First-principles data

TaGa3 (I4/mmm), r2SCAN structure
functional: LAK
product of bulk resistivity and electron mean free path for current along a, with constant mean free path: 50.4 ×10⁻¹⁶ Ω m²
c-axis ρ₀λ figure of merit in the constant-mean-free-path approximation: 39.1 ×10⁻¹⁶ Ω m²
ρλ product (constant mean free path, from the direction-averaged conductivity): 46.0 ×10⁻¹⁶ Ω m²

YCBr (C2/m), r2SCAN structure, axes b < a < c
functional: LAK
remark: without dispersion, so weakly bound layers or chains may lie too far apart
ρλ product (constant mean free path, from the direction-averaged conductivity): 27.3 ×10⁻¹⁶ Ω m²

BaCdGe (P63/mmc), r2SCAN structure
functional: r2SCAN + SOC
remark: its Fermi surface is small, so slight doping could change this greatly
product of bulk resistivity and electron mean free path for current along a, with constant mean free path: 166 ×10⁻¹⁶ Ω m²
c-axis ρ₀λ figure of merit in the constant-mean-free-path approximation: 441 ×10⁻¹⁶ Ω m²
ρλ product (constant mean free path, from the direction-averaged conductivity): 210 ×10⁻¹⁶ Ω m²

Pt$_2$NiGe (Fmmm, #69), r2SCAN structure, axes a < b < c
functional: LAK
product of bulk resistivity and electron mean free path for current along a, with constant mean free path: 46.9 ×10⁻¹⁶ Ω m²
(ρ₀λ)_b, constant mean free path: 37.8 ×10⁻¹⁶ Ω m²
c-axis ρ₀λ figure of merit in the constant-mean-free-path approximation: 46.2 ×10⁻¹⁶ Ω m²
ρλ product (constant mean free path, from the direction-averaged conductivity): 43.2 ×10⁻¹⁶ Ω m²

Pd$_{13}$Tl$_9$ (P$\bar{3}$m1, #164), r2SCAN structure
functional: r2SCAN + SOC
product of bulk resistivity and electron mean free path for current along a, with constant mean free path: 26.7 ×10⁻¹⁶ Ω m²
c-axis ρ₀λ figure of merit in the constant-mean-free-path approximation: 27.2 ×10⁻¹⁶ Ω m²
ρλ product (constant mean free path, from the direction-averaged conductivity): 26.8 ×10⁻¹⁶ Ω m²

NiRhP (P4/nmm, #129), r2SCAN structure
functional: DFT-r2SCAN
product of bulk resistivity and electron mean free path for current along a, with constant mean free path: 29.7 ×10⁻¹⁶ Ω m²
c-axis ρ₀λ figure of merit in the constant-mean-free-path approximation: 35.0 ×10⁻¹⁶ Ω m²
ρλ product (constant mean free path, from the direction-averaged conductivity): 31.3 ×10⁻¹⁶ Ω m²

Ti$_2$Ag (I4/mmm, #139), r2SCAN structure
functional: r2SCAN + SOC
product of bulk resistivity and electron mean free path for current along a, with constant mean free path: 17.8 ×10⁻¹⁶ Ω m²
c-axis ρ₀λ figure of merit in the constant-mean-free-path approximation: 10.8 ×10⁻¹⁶ Ω m²
ρλ product (constant mean free path, from the direction-averaged conductivity): 14.6 ×10⁻¹⁶ Ω m²

SrCu$_4$As$_2$ (R$\bar{3}$m, #166), r2SCAN structure
functional: DFT-r2SCAN
product of bulk resistivity and electron mean free path for current along a, with constant mean free path: 29.8 ×10⁻¹⁶ Ω m²
c-axis ρ₀λ figure of merit in the constant-mean-free-path approximation: 38.3 ×10⁻¹⁶ Ω m²
ρλ product (constant mean free path, from the direction-averaged conductivity): 32.2 ×10⁻¹⁶ Ω m²

LaNi$_2$In (Pmma, #51), r2SCAN structure, axes b < a < c
functional: r2SCAN + SOC
product of bulk resistivity and electron mean free path for current along a, with constant mean free path: 17.5 ×10⁻¹⁶ Ω m²
(ρ₀λ)_b, constant mean free path: 15.7 ×10⁻¹⁶ Ω m²
c-axis ρ₀λ figure of merit in the constant-mean-free-path approximation: 21.4 ×10⁻¹⁶ Ω m²
ρλ product (constant mean free path, from the direction-averaged conductivity): 17.9 ×10⁻¹⁶ Ω m²

D022 Al$_3$Hf, D022 structure
functional: LAK
remark: not checked against measurements
product of bulk resistivity and electron mean free path for current along a, with constant mean free path: 14.8 ×10⁻¹⁶ Ω m²
c-axis ρ₀λ figure of merit in the constant-mean-free-path approximation: 15.9 ×10⁻¹⁶ Ω m²
(ρ₀λ)_avg, average over transport directions, constant mean free path: 15.2 ×10⁻¹⁶ Ω m²

V$_3$B$_4$ (Immm, #71)
functional: DFT-r2SCAN
remark: not checked against measurements
product of bulk resistivity and electron mean free path for current along a, with constant mean free path: 8.04 ×10⁻¹⁶ Ω m²
(ρ₀λ)_b, constant mean free path: 10.0 ×10⁻¹⁶ Ω m²
c-axis ρ₀λ figure of merit in the constant-mean-free-path approximation: 10.4 ×10⁻¹⁶ Ω m²
(ρ₀λ)_avg, average over transport directions, constant mean free path: 9.37 ×10⁻¹⁶ Ω m²

Nb (Im-3m), r2SCAN structure
functional: DFT-HSE06
ρλ at constant λ: 4.04 ×10⁻¹⁶ Ω m²

half-Heusler MgAuSn
functional: DFT-PBEsol
remark: not checked against measurements
ρλ at constant λ: 12.1 ×10⁻¹⁶ Ω m²

SrIn$_4$ (I4/mmm, #139), r2SCAN structure
functional: LAK
product of bulk resistivity and electron mean free path for current along a, with constant mean free path: 21.8 ×10⁻¹⁶ Ω m²
c-axis ρ₀λ figure of merit in the constant-mean-free-path approximation: 69.2 ×10⁻¹⁶ Ω m²
ρλ product (constant mean free path, from the direction-averaged conductivity): 28.3 ×10⁻¹⁶ Ω m²

LaNi (Cmcm), r2SCAN structure, axes a < c < b
functional: DFT-PBEsol
product of bulk resistivity and electron mean free path for current along a, with constant mean free path: 11.6 ×10⁻¹⁶ Ω m²
(ρ₀λ)_b, constant mean free path: 20.0 ×10⁻¹⁶ Ω m²
c-axis ρ₀λ figure of merit in the constant-mean-free-path approximation: 8.72 ×10⁻¹⁶ Ω m²
ρλ product (constant mean free path, from the direction-averaged conductivity): 12.0 ×10⁻¹⁶ Ω m²

Pd$_5$Bi$_2$ (C2/m, #12), r2SCAN structure, axes b < c < a
functional: LAK
ρλ product (constant mean free path, from the direction-averaged conductivity): 18.0 ×10⁻¹⁶ Ω m²

SrNi3Ge2 (P63/mmc), r2SCAN structure
functional: DFT-HSE06
product of bulk resistivity and electron mean free path for current along a, with constant mean free path: 9.02 ×10⁻¹⁶ Ω m²
c-axis ρ₀λ figure of merit in the constant-mean-free-path approximation: 157 ×10⁻¹⁶ Ω m²
ρλ product (constant mean free path, from the direction-averaged conductivity): 13.2 ×10⁻¹⁶ Ω m²

Li$_2$PtGa (F$\bar{4}$3m, #216)
functional: DFT-r2SCAN
remark: not checked against measurements
ρλ at constant λ: 8.62 ×10⁻¹⁶ Ω m²

LaMgCu$_2$ (P6$_3$/mmc, #194), r2SCAN structure
functional: LAK
product of bulk resistivity and electron mean free path for current along a, with constant mean free path: 10.7 ×10⁻¹⁶ Ω m²
c-axis ρ₀λ figure of merit in the constant-mean-free-path approximation: 24.8 ×10⁻¹⁶ Ω m²
ρλ product (constant mean free path, from the direction-averaged conductivity): 13.2 ×10⁻¹⁶ Ω m²

ScPdZn (Cmcm), r2SCAN structure, axes a < c < b
functional: LAK
product of bulk resistivity and electron mean free path for current along a, with constant mean free path: 10.3 ×10⁻¹⁶ Ω m²
(ρ₀λ)_b, constant mean free path: 12.8 ×10⁻¹⁶ Ω m²
c-axis ρ₀λ figure of merit in the constant-mean-free-path approximation: 14.1 ×10⁻¹⁶ Ω m²
ρλ product (constant mean free path, from the direction-averaged conductivity): 12.2 ×10⁻¹⁶ Ω m²

Zr$_9$Ni$_{11}$ (I4/m, #87), r2SCAN structure
functional: DFT-r2SCAN
product of bulk resistivity and electron mean free path for current along a, with constant mean free path: 25.0 ×10⁻¹⁶ Ω m²
c-axis ρ₀λ figure of merit in the constant-mean-free-path approximation: 26.1 ×10⁻¹⁶ Ω m²
ρλ product (constant mean free path, from the direction-averaged conductivity): 25.3 ×10⁻¹⁶ Ω m²

Cr5B3 (I4/mcm), r2SCAN structure
functional: DFT-r2SCAN
product of bulk resistivity and electron mean free path for current along a, with constant mean free path: 8.29 ×10⁻¹⁶ Ω m²
c-axis ρ₀λ figure of merit in the constant-mean-free-path approximation: 7.15 ×10⁻¹⁶ Ω m²
ρλ product (constant mean free path, from the direction-averaged conductivity): 7.87 ×10⁻¹⁶ Ω m²

beta-WB (Cmcm)
functional: DFT-HSE06
remark: not checked against measurements
product of bulk resistivity and electron mean free path for current along a, with constant mean free path: 9.57 ×10⁻¹⁶ Ω m²
(ρ₀λ)_b, constant mean free path: 7.96 ×10⁻¹⁶ Ω m²
c-axis ρ₀λ figure of merit in the constant-mean-free-path approximation: 5.64 ×10⁻¹⁶ Ω m²
(ρ₀λ)_avg, average over transport directions, constant mean free path: 7.36 ×10⁻¹⁶ Ω m²

Pt5ZnP (P4/mmm), r2SCAN structure
functional: DFT-PBEsol
product of bulk resistivity and electron mean free path for current along a, with constant mean free path: 14.8 ×10⁻¹⁶ Ω m²
c-axis ρ₀λ figure of merit in the constant-mean-free-path approximation: 14.5 ×10⁻¹⁶ Ω m²
ρλ product (constant mean free path, from the direction-averaged conductivity): 14.7 ×10⁻¹⁶ Ω m²

LiPt$_7$ (Fm$\bar{3}$m, #225)
functional: TASK
remark: not checked against measurements
ρλ at constant λ: 5.39 ×10⁻¹⁶ Ω m²

BaPdAs$_2$ (Cmcm, #63), r2SCAN structure, axes c < a < b
functional: DFT-PBEsol
product of bulk resistivity and electron mean free path for current along a, with constant mean free path: 21.0 ×10⁻¹⁶ Ω m²
(ρ₀λ)_b, constant mean free path: 63.0 ×10⁻¹⁶ Ω m²
c-axis ρ₀λ figure of merit in the constant-mean-free-path approximation: 15.8 ×10⁻¹⁶ Ω m²
ρλ product (constant mean free path, from the direction-averaged conductivity): 23.7 ×10⁻¹⁶ Ω m²

RhGe$_4$ (P3$_1$21, #152), r2SCAN structure
functional: DFT-HSE06
product of bulk resistivity and electron mean free path for current along a, with constant mean free path: 56.3 ×10⁻¹⁶ Ω m²
c-axis ρ₀λ figure of merit in the constant-mean-free-path approximation: 22.0 ×10⁻¹⁶ Ω m²
ρλ product (constant mean free path, from the direction-averaged conductivity): 37.1 ×10⁻¹⁶ Ω m²

fluorite-type cobalt disilicide
functional: DFT-PBEsol
remark: not checked against measurements
ρλ at constant λ: 9.22 ×10⁻¹⁶ Ω m²

Sr$_2$Pd$_2$Al (Fdd2, #43), r2SCAN structure, axes c < a < b
functional: LAK
product of bulk resistivity and electron mean free path for current along a, with constant mean free path: 35.2 ×10⁻¹⁶ Ω m²
(ρ₀λ)_b, constant mean free path: 22.8 ×10⁻¹⁶ Ω m²
c-axis ρ₀λ figure of merit in the constant-mean-free-path approximation: 42.5 ×10⁻¹⁶ Ω m²
ρλ product (constant mean free path, from the direction-averaged conductivity): 31.3 ×10⁻¹⁶ Ω m²

Sr$_7$Au$_3$ (P6$_3$mc, #186), r2SCAN structure
functional: DFT-HSE06
product of bulk resistivity and electron mean free path for current along a, with constant mean free path: 39.8 ×10⁻¹⁶ Ω m²
c-axis ρ₀λ figure of merit in the constant-mean-free-path approximation: 34.1 ×10⁻¹⁶ Ω m²
ρλ product (constant mean free path, from the direction-averaged conductivity): 37.7 ×10⁻¹⁶ Ω m²

BaCd$_2$ (Imma, #74), r2SCAN structure, axes a < b < c
functional: DFT-HSE06
product of bulk resistivity and electron mean free path for current along a, with constant mean free path: 25.5 ×10⁻¹⁶ Ω m²
(ρ₀λ)_b, constant mean free path: 29.6 ×10⁻¹⁶ Ω m²
c-axis ρ₀λ figure of merit in the constant-mean-free-path approximation: 32.9 ×10⁻¹⁶ Ω m²
ρλ product (constant mean free path, from the direction-averaged conductivity): 29.0 ×10⁻¹⁶ Ω m²

θ-Ni2Si (P63/mmc), r2SCAN structure
functional: DFT-PBEsol
remark: the lattice has imaginary phonons at 295 K in one or more functionals
product of bulk resistivity and electron mean free path for current along a, with constant mean free path: 7.37 ×10⁻¹⁶ Ω m²
c-axis ρ₀λ figure of merit in the constant-mean-free-path approximation: 9.89 ×10⁻¹⁶ Ω m²
ρλ product (constant mean free path, from the direction-averaged conductivity): 8.05 ×10⁻¹⁶ Ω m²